* Y<sub>5</sub>Hg<sub>4</sub>Tl in #123: r2SCAN formation energy from the elements -0.57 eV/atom